{"formula": "SrZnAsF", "sg": "P4/nmm", "case": "(100) surface, 6.1 Å film", "xc": "SevenNet-l3i5 (machine-learned potential)", "surface energy σ [J/m²]": 0.60}